crystal, symmetry, case, method, single-axis r.m.s. atomic displacement √⟨u²⟩ of Pt at T = 298 K (r2SCAN meta-GGA) [Å]
Ta4PtP, "P4/mcc, tetragonal", element: Pt, "r2SCAN, harmonic", 0.056